Computed values

α-cristobalite SiO2(101) with 4.9 single silanols per nm², N atom (in C4H13N2O3Si; bonded to 2 C and Si) of the adsorbed product of the step O-SiH(NMe2)2* + O3 → O-Si(NMe2)2(OOOH)* (earlier: SiH(NMe2)3 binds at O-H and loses NMe2 as HNMe2), coverage 0.61 per nm²
functional: HSE06 ΔSCF on r2SCAN+rVV10 geometries
remark: its lab check passed, but had no case like this; the product may have lower forms
core-level N 1s binding energy (from the vacuum level of the adsorbate-free surface, calibrated to one measured line): 404.36 eV

Si diffusion along the W(110)/N-terminated TiN(111) coincidence interface, coincidence-site match of 14:13 surface cells, θ = 0.8°, TiN strain 0.8%, -2.2%
functional: RPBE
remark: the same calculation in r2SCAN missed its lab check; an idealized interface
segregation energy from its most stable site in bulk W (negative if bound): -0.40 eV

Zn on Ru's site in amorphous Ru70Ta30, mean over sites
functional: RPBE on r2SCAN geometries
remark: not checked against measurements; a learned potential made the glass; sites were chosen for an easy hop of the host's atom
binding energy to a neighbouring Ru vacancy (positive if they attract): 0.22 eV
barrier to hop into a neighbouring Ru vacancy: 0.14 eV

amorphous InGaZnO_x (In/Ga/Zn molar ratio 4/1/1), O atom (bonded to 4 In; 3.57 Å from the defect) at an O vacancy (charge +2; the missing O was bonded to 3 In and 1 Ga; nearest metals Ga at 2.3 Å, In at 2.6 Å, In at 2.6 Å, In at 2.6 Å and Zn at 2.7 Å)
functional: HSE06 on r2SCAN geometries
remark: such values missed their lab check; a learned potential made the glass
quadrupole coupling C_Q of ¹⁷O: 3.04 MHz

bare tetragonal SrTiO3(001), TiO2-ended, ordered monolayer of the phosphonic acid C10H6F17O3P (R-PO(OH)2 → RPO3H* + H*, R = 1H,1H,2H,2H-perfluorodecyl, H* on a surface anion), 2.2 molecules/nm², 2 per cell
functional: rev-vdW-DF2
number of gauche bonds in the tails: 2 per cell
mean number of bonds to the surface: 2.5 per molecule
mean bond length from the molecule's O to the surface's Ti: 2.01 Å
bond length from the molecule's F to the surface's Ti: 2.40 Å

rutile SnO2, Nb substituting for Sn neighboring Al substituting for Sn (Nb_Sn–Al_Sn), charge +1, spin 1/2, about Cs symmetry, nucleus: O with 1 Al at 2.03 Å and 2 Sn at 2.22 to 2.25 Å, with the most spin
functional: HSE06
principal ¹⁷O hyperfine value (smallest in size): 74.2 MHz
principal ¹⁷O hyperfine value (middle in size): 75.9 MHz
principal ¹⁷O hyperfine value (largest in size): -311 MHz
core-polarization part of the isotropic ¹⁷O hyperfine coupling: 111 MHz

a free-standing (001) film of 6 cation layers cut from monoclinic (P21/c) ZrO2, 2×1 cell, bare, doped with 2 Y for Zr and 1 O vacancy per 54 Å² cell, dopants in the outermost cation layer
functional: r2SCAN+rVV10
remark: not checked against measurements
solution energy (taking up bixbyite Y2O3 and giving off monoclinic ZrO2): -0.083 eV per Y
change on doping in the vacuum-level step (face near the dopants minus far face): -1.18 eV

In2O3 glass, one H2 molecule, at one cell's bottleneck, in a ring of 3 In and 3 O atoms, centred 1.84 Å from the nearest atom of the undisturbed glass, closest contact H to O 1.87 Å
functional: r2SCAN on r2SCAN+rVV10 geometries
remark: not checked against measurements; a learned potential made the glass; for the intact gas, which may also react with the glass; a lower path may be missing
barrier to permeation (highest point of the easiest path through the glass, relative to the free gas): 2.25 eV
barrier to diffusion (highest point of the easiest path through the glass, relative to the lowest site): 1.77 eV